Mn4Fe3AgO12 (Im-3) / PBE+U / magnetic moment 0.1 μB/atom
PtFe3 (#123), at the lattice parameters of MnFe3 / revPBE / magnetic moment 1.9 μB/atom; vs experiment: unstrained PtFe3 (Cu3Au type, Pm-3m): saturation moment per atom 2.24 μB (0 K, ordered state)